{"compound": "Ta7GeCo4", "space_group": "Cm, no. 8", "system": "intermediate pair configuration", "method": "DFT-PBEsol", "remark": "doubtful: the average over energy may be far from the value at the Fermi level itself, and can even change the other way", "DOS within ~0.4 eV of EF [states/eV per atom]": 0.897}
{"compound": "Y2PdCuAl4", "space_group": "Amm2", "method": "DFT-HSE06", "calculated E_gap [eV]": 0.00}
{"compound": "Ca2Pd6Ga", "space_group": "C2/m", "system": "(001) surface, 17.6 Å film", "method": "r²SCAN+D3(BJ)-ATM", "work function Φ [eV]": 4.76}
{"compound": "CsK2HSe2O8", "space_group": "Cm, no. 8", "method": "MACE-MPA-0 (machine-learned potential)", "ΔHf [eV/atom]": -1.42}
{"compound": "Ba3MgAg2", "space_group": "P4/mmm, no. 123", "system": "(1 1 0) surface plane, slab thickness = 5.7 Å", "method": "DFT-PBEsol", "work function Φ [eV]": 2.28}
{"compound": "MoMnNi14", "space_group": "P4/mmm, no. 123", "system": "Fe substitutional on Ni (Fe_Ni) (site 1 of 5), sublattice concentration 1/28", "method": "DFT-PBEsol", "substitution energy [eV]": -0.34}
{"compound": "MgIn2Ga", "space_group": "I-4m2, no. 119", "system": "(1 1 0) surface plane, slab thickness = 8.8 Å", "method": "optB88-vdW", "work function Φ [eV]": 3.88}
{"compound": "WRu2Ir", "space_group": "Cmcm, no. 63", "method": "DFT (LDA)", "ΔHf [eV/atom]": -0.24}
{"compound": "CdZnI4", "space_group": "P-4m2, no. 115", "system": "neutral vacant Zn site (Va_Zn), relative to the pure elements, supercell of 24 atoms", "method": "r²SCAN+D3(BJ)", "defect formation energy [eV]": 3.22}
{"compound": "KSrBr3", "space_group": "Cmcm, no. 63", "method": "DFT-PBEsol", "me* [m_0]": 0.34}
{"compound": "In4AsSb3", "space_group": "I-42m, no. 121", "system": "neutral As-on-Sb antisite defect (As_Sb) (site 1 of 2), cell size N_atoms = 32", "method": "DFT-HSE06", "calculated E_gap (HOMO-LUMO) [eV]": 0.087}
{"compound": "Y2ScAlO6", "space_group": "R-3, no. 148", "method": "DFT-PBEsol", "bulk modulus B [GPa]": 155}
{"compound": "InGa3P3As", "space_group": "R3m", "system": "(11-20) surface, 9.9 Å film", "method": "DFT-HSE06", "ionization energy [eV]": 5.55}
{"compound": "K2AgVCl6", "space_group": "P-3m1", "system": "neutral Cl vacancy, 30-atom cell", "method": "DFT-PBEsol", "DOS within ~0.4 eV of EF [states/eV per atom]": 0.379, "electron spin polarization in an energy window around EF [%]": 100, "net magnetic moment of the simulation cell (spin only) [μB]": 7, "highest spin moment of any atom [μB]": 2.054}
{"compound": "ScRh3Si7", "space_group": "R-3c, no. 167", "system": "Ga substitutional on Si (Ga_Si) (9-fold site), sublattice concentration 1/28", "method": "r²SCAN+SOC", "DOS within ~0.4 eV of EF [states/eV per atom]": 0.096}
{"compound": "Ag2BiSbSe4", "space_group": "Imma, no. 74", "method": "PET-MAD-S 1.6 (machine-learned potential)", "ΔHf [eV/atom]": -0.27}
{"compound": "Co4NiCu3", "space_group": "R-3m, no. 166", "system": "Mn substitutional on Co (Mn_Co) (next to 6 Co and 6 Cu), sublattice concentration 1/16", "method": "PBEsol+DMFT", "largest screened d-shell local moment in the paramagnetic phase [μB]": 3.391, "maximum instantaneous local moment of a d shell [μB]": 3.581}
{"compound": "YNbO4", "space_group": "P2/c", "system": "(010) surface, 5.4 Å film", "method": "DFT-HSE06", "calculated minimum direct band gap [eV]": 5.598, "lab value": "bulk YNbO4 (C2/c): optical gap 4.4 eV (luminescence excitation spectrum)"}
{"compound": "Ge4S2SeTe", "space_group": "R3m, no. 160", "system": "neutral Ge-on-S antisite defect (Ge_S) (site 1 of 2), relative to the pure elements, supercell of 32 atoms", "method": "r²SCAN+SOC", "remark": "doubtful: it includes the strain energy of another functional's geometry", "defect formation energy [eV]": 1.68}
{"compound": "barium hafnium sulfide", "space_group": "Cmcm, no. 63", "system": "neutral interstitial Hf (Hf_i), relative to the pure elements, supercell of 30 atoms", "method": "rSCAN", "remark": "doubtful: it includes the strain energy of another functional's geometry", "defect formation energy [eV]": -0.02}
{"compound": "TiTa2Mo", "space_group": "Immm, no. 71", "system": "Zr substitutional on Ta (Zr_Ta), sublattice concentration 1/18", "method": "PET-OMat-S (machine-learned potential)", "substitution energy [eV]": 0.47}
{"compound": "RuIr3", "space_group": "Pm-3m", "system": "(111) surface, 4.4 Å film", "method": "PET-MAD-S 1.6 (machine-learned potential)", "γ_surf [J/m^2]": 2.48}
{"compound": "breyite (calcium metasilicate)", "system": "Bi substitutional on Ca (Bi_Ca) (site 1 of 3), sublattice concentration 1/6", "method": "AM05", "remark": "doubtful: it includes the strain energy of another functional's geometry", "substitution energy [eV]": 6.37}
{"compound": "BaCuGe3", "space_group": "Fmm2, no. 42", "method": "DFT-HSE06", "volume per atom [Å3/atom]": 21.3}